Compound; Symmetry; Theory; V/N [Å3/atom]
InAl2C; P63/mmc; MACE-MPA-0 (machine-learned potential); 15